{"formula": "tetragonal LiTl₄F₅", "sg": "No. 87", "case": "O atom occupying a F lattice site (2-fold site), on 1 of 15 sublattice sites", "xc": "AM05", "remark": "doubtful: it includes the strain energy of another functional's geometry", "energy of substitution [eV]": 3.74}